First-principles data

Within PET-MAD-S 1.6 (machine-learned potential), orthorhombic ordered InTe₀.₂₅S₀.₇₅ [Fmm2] (remark: doubtful: the cell and its end members may not have kept one structure) is found to have an energy of mixing ΔE_mix (reference states: InTe and InS, both in space group I4/mcm) of 23.47 meV atom⁻¹.